tetragonal niobium molybdenum chromium carbide NbMoCr₂C₂(110) surface in P4mm (8.6 Å film) was studied in GGA-PBEsol, where its average DOS within approximately ±0.2 eV of the Fermi level equals 0.773 states/eV per atom.
NiAs-type nickel polonide(101̄0) surface (10.8 Å film) was studied in GGA-PBEsol, where its WF equals 4.30 eV.
hexagonal lanthanum carbide LaC₈ in P6/mmm was studied in MACE-MPA-0 (machine-learned potential), where its bulk modulus equals 212 GPa.
Within TM, cubic Sc-Au-Ag-Ga compound ScAuAgGa(110) surface in F4̄3m (4.6 Å film) is found to have a WF of 4.10 eV.
The neutral Hᵢ defect in trigonal cadmium mercury zinc selenide Cd₂HgZn₃Se₆ in P3m1 (36-atom cell) was studied in LDA (remark: doubtful: the moment doesn't fit the electron count, so bands are partly filled on this k-mesh), where its M_tot per cell equals 0.776 μ_B and its maximum local spin moment equals 0.315 μ_B.
monoclinic Cs₂PtIClBr₂ in Pm was studied in GGA-PBEsol (remark: doubtful), where its electron band mass equals 0.76 m0.
ZnHgSe2 in Cm was studied in vdW-DF2, where its bulk modulus equals 38 GPa.
tetragonal V-Mo-Au compound V₂MoAu(110) surface in P4/mmm (8.8 Å film) was studied in r²SCAN, where its average DOS within approximately ±0.2 eV of the Fermi level equals 1.068 states/eV per atom.
A neutral F vacancy (site 1 of 2) in Li2PtF6 in P42/mnm (36-atom cell) was studied in r2SCAN+rVV10, where its M_tot per cell equals 1 μ_B and its maximum local spin moment equals 0.497 μ_B.
Within rev-vdW-DF2, a nanosheet of trigonal Hf₂ZrS₃Se₃ in P31m (3 layers) is found to have a calculated direct band gap of 1.364 eV.
Within r²SCAN, the As_Te defect (site 2 of 3) in monoclinic Cd₄HgSe₂Te₃ in Cm (1 in 9) is found to have a lattice parameter a of 7.772 Å, a unit-cell edge length b of 4.491 Å, a c-axis lattice parameter of 18.59 Å, an average bond length at the dopant site (4 nearest neighbors) of 2.576 Å and an atomic volume change ΔΩ/Ω0 of -1.733 %.
Within r²SCAN, orthorhombic ordered Zn₀.₅Cd₀.₅Se in Pmn2₁ is found to have a ΔEf of -0.73 eV/atom.